Simulation summary

## W (110), bare, reaction HfCp(NMe2)3 → C11H22HfN3* + H* (by C-H scission; HfCp(NMe2)3 = (cyclopentadienyl)tris(dimethylamido)hafnium) at a full inhibitor layer of ethanol (bound by EtOH → C2H5O* + ½ H2; 6.7 per nm²), less one molecule per cell,, 1.48 nm² cell
optB88-vdW//r2SCAN+rVV10 results
remark: not checked against measurements; a product has no bond to the surface, and might desorb; the inhibitors move aside, over an unknown barrier; the reference layer relaxed to a lower form
reaction energy (from the separated reactants to the adsorbed products): 0.39 eV

## CH₃N(CH₂)CHC(CH₂)O* + O* -> CH₂N(CH₂)CHC(CH₂)O* + OH* on Cu (111)
r2SCAN+rVV10//rev-vdW-DF2 results
remark: not checked against measurements
reaction energy (each species adsorbed separately): -0.11 eV

## Mo (110), bare, reaction MoO2Cl2 → MoO2Cl* + Cl* at a full inhibitor layer of pivalic acid (bound by tBuCOOH → C5H9O* + O* + ½ H2; 2.6 per nm²), less one molecule per cell,, 1.54 nm² cell
optB88-vdW//r2SCAN+rVV10 results
remark: not checked against measurements
reaction energy (from the separated reactants to the adsorbed products): -4.46 eV

## the reaction Ir(CH2CHCH2)(CO)3* → Ir(CH2CHCH2)(CO)2* + CO* on Al/Ir-terminated IrAl(110)
r2SCAN+rVV10//rev-vdW-DF2 results
remark: this method puts whole depositions too far uphill
reaction energy (each species adsorbed separately): -1.01 eV